Simulation summary

formula	space group	case	functional	mean CLTE, 300 K to 1200 K (MD, universal potential) [ppm/°C]
CaScPd2	P4/mmm	temperature: 1200	PET-MAD, by classical dynamics	17.5
Nd3AsSe2	Immm	temperature: 1200	PET-OMat, by classical dynamics	14.0